DFT results

* gas-phase CpH elimination InCp + HCl → InCl + HCp: ωB97X-D3(BJ) In-C distance (reacting bond in the first reactant) 2.59 Å, In-C Mayer bond order (reacting bond in the first reactant) 1.35, Hirshfeld charge on the In in the first reactant 0.23 e, H-Cl distance (reacting bond in the second reactant) 1.28 Å, H-Cl Mayer bond order (reacting bond in the second reactant) 0.99